Computed values

Calculations on Sc4ZrNi (P4/mmm) with DFT (r2SCAN) yield an absorption of a small sphere in water (400 to 700 nm) of 21 μm²/μm³ and an absorption of a small sphere in water (700 to 1350 nm) of 6.3 μm²/μm³.
With DFT (r2SCAN), we obtain for Sr2CoPN (P21/m) a volume of 21 Å³/atom.
Calculations on Na2SrThCl8 (P2/m) with hybrid DFT (HSE06) yield a computed band gap of 5.2 eV.
Calculations on Sc₂Fe₃Ge (No. 194) with DFT (r2SCAN) yield a largest spin moment within a sphere of 2.47 μB and a best other order less best altermagnet of -328 meV per magnetic atom.